Computed values

* Ti6CN5 (C2/m, no. 12), (100) biaxial strain, ε∥ = +2.25%, ε⊥ = 0: r2SCAN meta-GGA density of electronic states g(E) within roughly 0.4 eV on either side of the Fermi level 0.368 states/eV per atom, energy relative to the unstrained structure 19.50 meV per atom, avg. in-plane stress (+ = tension) 14.18 GPa
* Al6N5P (Cm, no. 8): GGA-PBE electron band mass 0.26 m0
* Li3As (P6/mmm): GGA-PBE lowest optical-branch frequency at the BZ center (negative for an imaginary mode) 52.27 1/cm
* GaMnSe2Br (P2/m, no. 10): GGA-PBEsol (remark: not the ground state) formation energy per atom -0.3 eV per atom